CO-precovered Mo(110) (10.7 CO per nm²) with adsorbed (CH3)2NNH2 (slab area 1.12 × 10⁻¹⁴ cm² per cell) was studied in r²SCAN+rVV10//rev-vdW-DF2 (remark: the same calculation in rev-vdW-DF2 missed its lab check on clean surfaces), where its Ead (negative = bound) equals -1.56 eV and its ΔΔE_ads vs. clean surface (positive = weaker binding) equals 0.42 eV.
Within optB86b-vdW on r²SCAN geometries, Ir diffusion via vacancies in Al [Fm-3m] (substitutional on the Al site, paired with V_Al) (remark: not checked against measurements) is found to have a 3D migration barrier of 1.45 eV, a highest transition-state energy among the impurity hops, referenced to the ground-state impurity–vacancy complex of 1.45 eV and an Eb(solute–vacancy), with Eb > 0 for attraction of 0.02 eV.
A surface Ti atom (bonded to 5 O, and to N of the adsorbate; 1.5 Å below the adsorbate-free surface's top heavy atom; one of 2 alike) beside intact adsorbed Hf(NMe2)4 on hydroxylated anatase TiO2(001) at a terminal OH coverage of 4.7 nm⁻² (coverage 0.78 × 10¹⁴ cm⁻²) was studied in r²SCAN ΔSCF on r²SCAN+rVV10 geometries (remark: its lab check passed, but had no case like this; the real surface's full reconstruction is left out; at best metastable, as a reacted form is lower; less sure, as electrons probably drifted into a level that the hole pulls down; less sure for a transition metal in a compound), where its Ti 2p3/2 chemical shift referenced to the substrate's own Ti 2p3/2 line equals -0.43 eV and its relaxation contribution to the Ti 2p3/2 chemical shift with respect to the substrate peak equals -0.19 eV.
Within r2SCAN, (10-10) cleavage through a layer of substitutional C on Al sites in AlN [P63mc] (B4 structure, planar density of carbon atoms 1.62/nm², equivalent to 1 in 4 primitive cells of the plane, zero net cell charge, atomic layers 1.79 Å apart at the cleavage plane, each half ending in Al and N) is found to have a rigid-body separation energy E_sep at a crack opening of 2.2 Å of 5.225 J m⁻² and a rigid separation energy in the large-separation limit of 5.595 J m⁻².
Within r²SCAN+rVV10, initially unpassivated TiN(100) with sulfur adsorbed to an areal density of 11.2 atoms/nm² (periodic surface cell, 0.71 nm² in area) (remark: a rebuilt layer, which a real surface needn't reach) is found to have a Q_Bader (mean) of added S bound to 3 Ti of -0.82 e and a mean S-Ti bond length for added sulfur bonded to 3 Ti of 2.433 Å.
The (100) surface of Mo2C [Pbcn] (ζ-Fe2N-type structure, axes a < c < b, 18.9 Å slab, relaxed in the 1×1 cell, a cut that shares one atomic plane's atoms between the two sides, with C outermost on both sides, for the Mo atom 0.98 Å below the outermost atom) was studied in r2SCAN, where its atomic displacement along the outward surface normal from the bulk-truncated position equals -0.07 Å, its in-plane displacement from the bulk position equals 0.08 Å, its q_Bader equals 0.59 e and its d_min(Mo-C) equals 2.004 Å.
One He atom in GeSe (amorphous) (saddle point at a single cell's diffusion bottleneck, whose center is 2.5 Å from the closest atom of the guest-free glass, closest contact d(He–Se) = 2.78 Å) was studied in r²SCAN+rVV10 (remark: a learned potential made the glass), where its atoms-in-molecules (AIM) charge on helium equals -0.04 e, its max. glass-atom displacement equals 0.31 Å and its glass deformation energy E_def equals 0.08 eV.
A Ga atom (bonded to 4 O; 3.66 Å from the defect) at interstitial H (charge -1; as a hydroxyl; nearest metals Ga at 2.5 Å, Zn at 2.6 Å, Zn at 2.7 Å, Ga at 2.7 Å and Ga at 3.6 Å) in gallium zinc oxide (amorphous, 1 Ga per 1 Zn) was studied in r2SCAN (remark: not checked against measurements; a learned potential made the glass; metals trap two of the electrons; includes a lasting rearrangement of the glass; without the cell's charged background, about 0.2 eV higher per unit of positive charge; with the core hole its sign may differ), where its Ga 1s binding energy shift in the initial-state approximation, relative to the Ga mean in the pristine film equals 0.38 eV and its Ga 1s binding energy shift in the initial-state approximation, relative to the same atom without the defect equals -0.05 eV.
the reaction Rh(hfac)(CO)2(g) + AlH3(N(CH3)3)(g) → Rh(s) + AlH2(hfac)(g) + N(CH3)3(g) + 2 CO(g) + 1/2 H2(g) (hfac: hexafluoroacetylacetonate) was studied in optB88-vdW//rev-vdW-DF2 (remark: this method missed its lab check, putting depositions too far uphill), where its ZPE-uncorrected reaction energy (electronic energies only) equals 0.23 eV, its ΔrG at 200 °C, pi = 1 bar for every gas equals -1.63 eV, its ΔrG at 300 °C, pi = 1 bar for every gas equals -1.98 eV and its ΔrG at 400 °C, pi = 1 bar for every gas equals -2.33 eV.
gaseous SiCl3(hfac) (name: trichloro(hexafluoroacetylacetonato)silane) was studied in ωB97M-V without VV10//ωB97X-D3(BJ), where its dipole moment μ equals 0.91 D.
An ordered monolayer of the thiol C6H6S (R-SH → RS* + ½ H2, R = phenyl) on Ir(111) (clean surface) (areal density 3.93 nm⁻², 2-molecule supercell) was studied in BEEF-vdW on rev-vdW-DF2 geometries (remark: not checked against measurements), where its φ (uncoated substrate) equals 5.73 eV.
Within HSE06-D3//r²SCAN+rVV10, HBr/Si(100)-(2×1)-Br (one Br bonded to each dimer atom) (intact molecule, surface coverage 0.85 nm^-2) (remark: not checked against measurements) is found to have an energy of adsorption, negative when adsorption is favorable of -0.22 eV.
Within rev-vdW-DF2, NH2NH on the (0001) surface of ruthenium precovered with 11.8 fluorine atoms per nm² (slab area 1.02 × 10⁻¹⁴ cm² per cell) (remark: this method missed its lab check on clean surfaces) is found to have a formation energy ΔEf with respect to gaseous NH3 and H2 of -0.08 eV and a ΔΔE_ads vs. clean surface (positive = weaker binding) of -0.12 eV.
The 19 O atoms (those within 4 Å of the defect) at an O vacancy with one H 2.5 Å away (charge -1; as H on metal; the missing O was bonded to 4 In; the metals nearest to the vacant site are In at 1.9 Å, In at 2.0 Å, In at 2.5 Å, In at 2.7 Å and Ga at 3.6 Å) in low-density a-InGaZnO4 model with ρ = 5.53 g·cm⁻³ was studied in r2SCAN (remark: not checked against measurements; a learned potential made the glass; metals trap two of the electrons, and in HSE06 such forms are almost never as stable as charge +1; includes a lasting rearrangement of the glass; without the cell's charged background, about 0.2 eV higher per unit of positive charge), where its initial-state ⟨EB(defect) − EB(no defect)⟩ for the O 1s level of the same atoms equals -0.16 eV.
Within r2SCAN, a free-standing wire, 0.48 nm across and running along [0001], of NbSi2 [P6222] (8-atom Nb3Si5 repeat unit) (remark: not checked against measurements; partly reconstructed from the ideal cut) is found to have an E − E_bulk per atom (0 K, μ of excess atoms set to that of metallic Nb) of 1.534 eV atom⁻¹ and an excess energy per unit nominal surface area at 0 K with metallic niobium as the reference for surplus atoms of 2.00 J m⁻².
Within TASK, Ga-for-As substitution near the interface of pseudomorphic In0.5Ga0.5As on InP(001) (in the In0.5Ga0.5As, 6.7 Å away from interface 1, site bonded to 2 gallium and 2 indium atoms) (remark: one site in one model; the same calculation in HSE06 missed its lab check) is found to have an effective correlation energy U_eff at charge state -1 of 0.39 eV.
Within HSE06, Rh on Al's site in α-Al2O3 [R-3c] (charge -2, spin 1, about C3 symmetry, nucleus: O with 3 Al at 1.78 to 1.91 Å and 1 Rh at 2.27 Å, 2.27 Å from the atom with the most spin, mean of 3 alike) is found to have a local p-channel spin population (PAW-sphere projection) of 0.045 electrons.
Within harmonic transition-state theory on r²SCAN+rVV10//rev-vdW-DF2, the reaction Cu(hfac)2* → Cu(hfac)* + hfac* on Al-terminated θ-CuAl2(001) precovered with 21.9 Cu per nm² (1.83 nm² cell, hfac: hexafluoroacetylacetonate) (remark: the same calculation in rev-vdW-DF2 missed its lab check on clean surfaces' barriers; the surface itself rearranges; counts from the reactant's rearranged layer; the layer is metastable; only an estimate, as no saddle converged; may be too fast, as any rise to the separated fragments isn't counted) is found to have a log10 of the reactive sticking coefficient at 300 °C of 0.0.
Within LAK on r²SCAN geometries, a Ga atom (bonded to 5 O; 3.79 Å from the defect) at interstitial H (charge +1; as a hydroxyl; nearest metals Ga at 2.5 Å, Ga at 2.6 Å, Ga at 2.6 Å, Ga at 3.1 Å and Ga at 3.2 Å) in amorphous In-Ga-Zn oxide (In:Ga:Zn = 1:4:1) (remark: such values missed their lab check; a learned potential made the glass) is found to have a C_Q (e²qQ/h) of ⁷¹Ga of 11.0 MHz.
A N substitutional on O in ferroelectric orthorhombic HfO2 (O site, CN = 3 (Hf), d_avg = 2.10 Å, M = 0 μB (q = +1), 1 μB (q = 0)) was studied in HSE06 + one-dimensional multiphonon theory (remark: a lower electronic state was found; the carrier changes its orbital on the way; one vibration describes it poorly; such values missed their lab check badly, and real capture can be far faster), where its direct multiphonon hole capture cross-section at 300 K, charge state 0 equals 1.3e-15 cm², its direct multiphonon hole capture cross-section at 150 K, charge state 0 equals 1.4e-15 cm², its direct multiphonon hole capture cross-section at 450 K, charge state 0 equals 1.4e-15 cm², its direct multiphonon rate coefficient for hole capture at T = 300 K into the defect with initial charge q = 0 equals 8.1e-09 cm³/s and its activation energy of the hole capture cross section near 300 K for charge state 0 equals 0.00 eV.
Within r2SCAN, an added Sn atom in a-Zr2Al2O7 (charge q = +2, average of all cells) (remark: a learned potential made the glass) is found to have a Bader charge of Sn at the transition state of migration of 1.42 e, a total spin moment at the transition state (TS) of the hop of 0.0 μB, a closest-atom distance from Sn in the transition-state configuration for migration of 2.01 Å and an E_strain of the glass (transition state of migration) of 6.03 eV.
dissociation of one CH3CH(CH2)CH3 ligand from adsorbed Al(CH3CH(CH2)CH3)3, giving Al(CH3CH(CH2)CH3)2* and CH3CH(CH2)CH3*, on Al/Sc-terminated Al3Sc(111) at an I precoverage of 5.4 nm⁻² (slab area 2.03 × 10⁻¹⁴ cm² per cell) was studied in rev-vdW-DF2 (remark: this method missed its lab check on clean surfaces' barriers; the saddle has no imaginary mode on a rigid slab), where its activation energy from the adsorbed reactant equals 0.89 eV.
Within PBE0-D3(BJ) on r²SCAN+rVV10 geometries, the reaction Hf-O + H2 → Hf-H + H-O of one molecule with one Hf-O bond in Hf2Si2O5N2 (amorphous) (lowest among the bonds of this kind examined) (remark: the same calculation in r2SCAN+rVV10 missed its lab check on reaction energies; a learned potential made the glass; the search is unsure in glasses with a metal) is found to have a reaction energy relative to the gas-phase molecule and the pristine glass (negative = exothermic) of -0.37 eV.
Within RPBE on r²SCAN+rVV10 geometries, ferroelectric orthorhombic (Pca2_1) Hf0.5Zr0.5O2(001) sandwiched between short-circuited Si-terminated CoSi2(001) electrodes (8 cation planes thick, ordered alloy, fluorite-type CoSi2 strained to fit the film, abrupt single-domain model, polarization counted from cubic fluorite, with 1/2 O removed and 1/2 F added for each outermost cation at its top interface, at the top electrode) (remark: the same calculation in r2SCAN+rVV10 missed its lab check; the electrode is strained by up to 5.1%; includes any change in the interface's bonding) is found to have a change in electron barrier height on polarisation reversal (pointing away from the electrode minus towards it) of -0.64 eV.
the CH2C(CH2)NCH* → CH2C(CH2)N* + CH* step on the Ni/Si-terminated NiSi(010) slab (bulk axes ordered b < a < c) was studied in rev-vdW-DF2 (remark: not checked against measurements), where its reaction energy at infinite separation of the adsorbed species equals -0.54 eV.
gaseous PbBr3 (name: lead tribromide) was studied in binary-encounter-Bethe (BEB) theory on G0W0 levels//ωB97X-D3(BJ) (remark: not checked against measurements; too low, as an outer core shell is left out), where its electron energy at the ionization cross section maximum equals 57 eV.
a free-standing (100) film of 6 cation layers cut from polar orthorhombic (Pca21) Hf0.5Zr0.5O2 (polar axis c, Hf and Zr in alternate planes, 1×2 cell, bare, doped with 1 Ca for Hf and 1 O vacancy per 51 Å² cell, dopants in the second cation layer at the face with the lower vacuum level before doping) was studied in r²SCAN on r²SCAN+rVV10 geometries (remark: not checked against measurements; includes a move of the O vacancy to the surface), where its doping energy per Ca atom, rock-salt CaO source and m-HfO2 sink equals 0.668 eV per Ca and its doping-induced change in the work function difference between faces (initially higher vacuum-level face minus initially lower) equals 0.11 eV.
Within optB88-vdW//rev-vdW-DF2, SiHCH3 adsorbed on the Si/Ti termination of Ti5Si3(0001) (remark: the same calculation in rev-vdW-DF2 missed its lab check; the program warned about an electronic state) is found to have a reaction energy to form it from the gases CH4, SiH4 and H2 of -1.05 eV.
a parallel-plate capacitor of wurtzite-type Al0.67Sc0.33N(0001) with both Mo(110) plates grounded (8 cation planes thick, ordered alloy with zigzag chains of the rarer cation, bcc Mo strained to fit the film, single domain, with 1/3 O added for each outermost cation at its top interface, polarized away from the top interface) was studied in PBEsol with a finer k-mesh on r²SCAN+rVV10 geometries (remark: the same calculation in HSE06 missed its lab check; an interface reacted), where its Schottky barrier for electrons ΦBn (P away from the contact) equals 1.12 eV, its Schottky barrier for electrons ΦBn (P toward the contact) equals 1.14 eV, its EF − EV at the interface that the polarisation points away from equals 1.70 eV and its depth of the valence-band maximum below the electrode Fermi level (P toward the interface) equals 1.69 eV.
Within r²SCAN + Landauer transport, Co replacing Si at the (113) twin boundary of C54-type TiSi2 (1.4 nm⁻² solute, setting a < b < c) (remark: this method missed its lab check on pure metals' clean boundaries; the solute changed the boundary's structure; may not be converged) is found to have a ΔRA relative to the clean boundary of 0.25 fΩ m², an ASR (area-specific resistance) of 1.92 fΩ m², an electron reflection coefficient R (mean) of 53.5 % and a conductance per area from the Landauer formula of 0.2792 ×10¹⁵ S/m².
The etch step (*N)2SiF2 + HF(g) + HF(g) → (*N)SiF3 + *NH + HF(g) (HF breaking the Si-N back bond, with a second HF as the proton's relay; once the site has reacted with 1 HF) on NH2/NH-terminated a-Si3N4 (4.3 NH2 nm⁻², 4.3 NH nm⁻²) (Si site with initial bond lengths Si-F 1.59, 1.61 Å and Si-N 1.73, 1.75 Å, breaking the 1.73 Å bond, 1.16 nm² cell) was studied in transition-state theory on r²SCAN+rVV10 (remark: this method missed its lab check on barriers; a higher saddle may lie on the way; a proton is already shared or passed in the adsorbed state; its edge-sharing tetrahedra may be unusually reactive; one patch of a glass that a learned potential made; one site of one small amorphous model; the surface is metastable, as it has a lower form), where its base-10 logarithm of the first-order rate constant in s⁻¹ for reaction of the adsorbed reactant at 25 °C equals -13.0, its base-10 logarithm of the first-order rate constant in s⁻¹ for reaction of the adsorbed reactant at 250 °C equals -2.0 and its base-10 logarithm of the first-order rate constant in s⁻¹ for reaction of the adsorbed reactant at 600 °C equals 3.8.
Within PBEsol on HSE06 geometries, a W substitutional on Ga in hexagonal GaN (charge +1, spin 1, about C3v symmetry, nucleus: N with 3 Ga at 1.98 Å and 1 W at 2.03 Å, 2.03 Å from the atom with the most spin) is found to have an a_iso(¹⁴N) of -2.55 MHz, a ¹⁴N anisotropic hyperfine constant b (A∥ = a + 2b) of -0.93 MHz, a ¹⁴N nuclear quadrupole coupling constant of -0.30 MHz and a site spin magnetisation (Voronoi-cell integration) of 0.096 electrons.